Task: estimate the r2SCAN+SOC result for TiAu3Zn [C2/m].
Answer: titanium orbital moment m_orb for the [1 0 0.59] spin direction 0.021 μ_B and orbital moment μL of Ti for b-axis magnetisation 0.024 μ_B

Task: estimate the r2SCAN shifted to the HSE06 gap result for Cs₃Rh₂O₄ [Cmcm].
Answer: absorption coefficient at 589 nm from direct transitions 28 per μm

Task: estimate the r²SCAN result for Mg₅PdAu₂ [Pbam].
Answer: absolute value of the nuclear quadrupole coupling constant of gold 106 MHz and highest NQR transition frequency for Au 55.0 MHz

Q: What does r2SCAN+SOC give for Mn₂Ni₅Pt [Pbam]?
A: The orbital moment μL of Mn for spins parallel to the a axis is 0.014 μ_B, the orbital moment μL of Pt for spins parallel to the a axis is 0.045 μ_B, the orbital moment μL of Mn for b-axis magnetisation is 0.014 μ_B and the orbital moment μL of Pt for b-axis magnetisation is 0.042 μ_B.

Task: estimate the r2SCAN+rVV10 result for an YRh₂(100)/SiO₂(100) (I4̄2d) junction.
Answer: interface dipole Δ -0.81 eV

Q: What does GW (G₀W₀@r2SCAN) give for BaYCuS₃ [Cmcm]?
A: The calculated smallest valence-to-conduction band separation at the same k-point is 2.65 eV, the calculated band gap with SOC is 2.47 eV and the calculated smallest direct gap including spin–orbit coupling (SOC) is 2.65 eV.

Task: estimate the HSE06 with a spin-orbit shift result for the 2D heterostructure BiClTe/WSeTe.
Answer: calculated Eg(bottom layer) 1.493 eV and calculated Eg(top layer) 1.337 eV

Q: What does r2SCAN+SOC give for Ni₂RhPt [I4/mmm]?
A: The rhodium orbital moment m_orb for S ∥ c is 0.056 μ_B, the platinum orbital moment m_orb for S ∥ c is 0.098 μ_B, the orbital moment μL of Ni for spins parallel to the a axis is 0.034 μ_B and the orbital moment μL of Rh for spins parallel to the a axis is 0.064 μ_B.

Task: estimate the r²SCAN result for Rb₃MnO₃ [P2₁/c].
Answer: Weiss temperature θW -180 K

Task: estimate the r²SCAN result for Ce₃Ir₂B₂N₃ [I4/mmm].
Answer: number of 2p electrons per boron atom in filled states 2.2, DOS-weighted average of E − EF over occupied B 2p states -4.91 eV, number of 2p electrons per nitrogen atom in filled states 3.9 and DOS-weighted average of E − EF over occupied N 2p states -3.48 eV

Q: What does r2SCAN with HSE06 band edges give for the Sn_Bi defect in BaBi₂O₆ [P3̄1m] (in equilibrium with the phases into which the crystal would decompose)?
A: The ΔEf(q = +2) with the Fermi energy at the VBM is 0.39 eV.

Q: What does r2SCAN+SOC give for Cr6GaSi [Pm-3]?
A: The m_orb(Cr) for M ∥ [111] is -0.008 μ_B and the m_orb(Cr) for M ∥ [2 1̄ 1̄] is -0.006 μ_B.